DFT results

When the point defect S_Cl in tetragonal ClLaO (1 out of 8) is calculated with PBE, the lattice constant a is 4.123 Å, the lattice constant c is 7.039 Å, the mean distance from the doped site to its 18 nearest neighbours is 3.488 Å and the change in volume per atom is 0.458 %. We ran LDA on CuPN2 (I-42d) and found that its calculated smallest direct gap is 2.079 eV. We ran r²SCAN+D3(BJ) on the point defect Pb_Ga in ordered In₀.₅Ga₀.₅S (P6₃mc) (x_Pb = 25%) and found that its lattice constant a is 3.748 Å and its mean distance from the doped site to its 4 nearest neighbours is 2.846 Å. When the (001) surface of ZrSi2 (Cmcm) (5.5 Å film) is calculated with r2SCAN (remark: doubtful: it includes the strain energy of another functional's geometry), the surface energy is 1.7 J/m2. We ran SevenNet-0 (machine-learned potential) on the (001) surface of Al4GeO8 (C2/m) (22.8 Å film) and found that its surface energy is 1.3 J/m2. When MoW₂ (101̄0) (P3̄m1) (thickness t = 7.7 Å) is calculated with PBEsol, the mean distance to the nearest neighbour is 2.575 Å, the distance between the film's outermost nuclei is 6.075 Å and the shortest distance between two atoms is 2.542 Å. We ran PBEsol on CNV₂ (110) (P4/mmm) (thickness t = 10.3 Å) and found that its density of states within about 0.2 eV of the Fermi level is 0.704 states/eV per atom. We ran r²SCAN+SOC on ReTa (100) (Cmmm) (thickness t = 9.4 Å) and found that its density of states within about 0.2 eV of the Fermi level is 0.794 states/eV per atom.